Computed values

| Compound | Symmetry | Theory | Result |
|---|---|---|---|
| LiPbAuSe₂ | P2/c, monoclinic | r2SCAN+rVV10 | barycentre of the filled part of the Se 4p band referenced to the valence band edge E_v -2.84 eV |
| KCuSeBr₆ | C2, monoclinic | r2SCAN+rVV10 | barycentre of the filled part of the Br 4p band referenced to the valence band edge E_v -2.46 eV |
| TlCrCl3 | Pnma | r2SCAN+U+rVV10 | barycentre of the filled part of the Cl 3p band referenced to the valence band edge E_v -3.95 eV |
| Cs₃Sb₂I₆Br₃ | P3̄m1, trigonal | r2SCAN+rVV10 | barycentre of the filled part of the I 5p band referenced to the valence band edge E_v -1.81 eV; Br 4p electron count per atom (filled states) 5.5; barycentre of the filled part of the Br 4p band referenced to the valence band edge E_v -2.30 eV |